Computed values

Task: estimate the r²SCAN+rVV10 result for the etch step (*Si)2(*SiBr)SiBr + HF(g) → (*Si)2(*SiBr)SiF + HBr(g) (HF replacing Br) on (2×1) Si(100) with one bromine atom chemisorbed on each atom of the surface dimers (cell area 1.18 nm²).
Answer: Si-F distance at the transition state (a bond that the reaction forms) 1.88 Å, Br-H distance at the transition state (a bond that the reaction forms) 1.62 Å, scissile F–H bond length in the transition structure 1.23 Å, scissile Si–Br bond length in the transition structure 2.65 Å and lower bound for the imaginary wavenumber at the transition state 583 1/cm

Q: What does r²SCAN+rVV10 give for the etch step (*O)3Si(OH) + HF(g) → (*O)2SiF(OH) + *OH (HF breaking the Si-O back bond, with a neighbouring group of the surface as the proton's relay) on a-SiO2 surface, OH coverage 4.1 nm⁻² (one Si at the site coordinated before the step to O at 1.59, 1.61, 1.64 and 1.65 Å, 1.45 nm² simulation cell) (remark: one patch of a glass that a learned potential made; one site of one small amorphous model; the surface is metastable, as it has a lower form)?
A: The silicon-fluorine distance in the transition-state geometry, for the bond that forms is 1.73 Å, the O-H distance at the transition state (a bond that the reaction forms, shorter of two) is 0.99 Å, the O-H distance at the transition state (a bond that the reaction forms, longer of two) is 1.55 Å, the r(F-H) at the TS, bond broken is 1.76 Å, the r(O-H) at the TS, bond broken is 1.05 Å and the r(Si-O) at the TS, bond broken is 1.79 Å.